We ran GGA-PBE on Co7 Ru1 in Cmm2 and found that its V/N is 11.2 Å³ per atom.
We ran SCAN on ordered Ge0.5Si0.5O2 in P321 (P = 6 GPa) and found that its V/N is 14.8 Å³ per atom.
We ran MACE-MPA-0+D3(BJ) (machine-learned potential) on Cl2 Te1 in P42/mnm and found that its V/N is 35.2 Å³ per atom.
When ordered Mg0.25Cd0.75Te in Cm (-1.2% isotropic strain within the (010) plane) is calculated with LDA, the V/N is 33.1 Å³ per atom.
We ran SevenNet-0 (machine-learned potential) on Mn1 O6 Sr2 Zr1 in P4/mmm (remark: not the ground state) and found that its V/N is 13.4 Å³ per atom.
When Mo1 N2 Ti1 in P-6m2 is calculated with r²SCAN, the V/N is 9.9 Å³ per atom.
We ran GGA-PBEsol on Li2SbNbO6 in R-3 (-2% uniaxial strain along [11-20]) and found that its V/N is 10.4 Å³ per atom.
We ran PET-OMat-S (machine-learned potential) on CuAu-I Ga0.5Al0.5As and found that its V/N is 23.7 Å³ per atom.